DFT results

r²SCAN gives the Ti_In-Zn_In associate in bixbyite In₂O₃ in #206 (q = 0, In sites with In–O = 2.18 Å (×6) and In–O = 2.13–2.23 Å (×6), respectively) (remark: such values missed their lab check, which had only other elements) an In 3d binding energy shift relative to defect-free bulk in the initial-state approximation (single atom 2.8 Å from the defect centre) of 0.09 eV, an In 3d binding energy shift relative to defect-free bulk in the initial-state approximation (single atom 2.9 Å from the defect centre) of 0.10 eV, an In 3d binding energy shift relative to defect-free bulk in the initial-state approximation (single atom 3.8 Å from the defect centre) of 0.00 eV, an In 3d binding energy shift relative to defect-free bulk in the initial-state approximation (single atom 4.5 Å from the defect centre) of -0.06 eV and an In 3d binding energy shift relative to defect-free bulk in the initial-state approximation (single atom 5.4 Å from the defect centre) of -0.09 eV.